formula	symmetry	system	theory	remark	ΔE_B(As 3d) relative to the perfect crystal (initial state, mean of 3 atoms 2.5 Å from the defect centre) [eV]	initial-state As 3d BE shift vs. pristine bulk (one atom, 3.1 Å from defect center) [eV]	ΔE_B(As 3d) relative to the perfect crystal (initial state, mean of 3 atoms 4.1 Å from the defect centre) [eV]	initial-state As 3d BE shift vs. pristine bulk (one atom, 4.6 Å from defect center) [eV]
zinc-blende GaAs	F-43m	interstitial Rh, charge -1	r2SCAN	such values missed their lab check; one k-point can split like atoms by about 0.3 eV	-0.41	-0.20	-0.25	-0.20